First-principles data

Hf$_2$Ti$_7$MnNb$_2$N$_{12}$ (space group Imma, #74), well-separated dopants
functional: PET-OMat-S (machine-learned potential)
energy of the pair relative to the two isolated defects: 0.066 eV

Hf$_2$Zr$_5$TaON$_7$ (space group P1, #1), well-separated dopants
functional: HSE
remark: doubtful: it includes the strain energy of another functional's geometry
energy of the pair relative to the two isolated defects: 0.330 eV

ordered Hg$_{0.25}$Zn$_{0.75}$Se$_{0.125}$S$_{0.875}$ (space group Cm, #8), small pair separation
functional: GGA-PBEsol
energy of the pair relative to the two isolated defects: 0.072 eV

In2Al9GeAs2Sb10 (space group Cm), far pair
functional: GGA-PBEsol
energy of the pair relative to the two isolated defects: 0.150 eV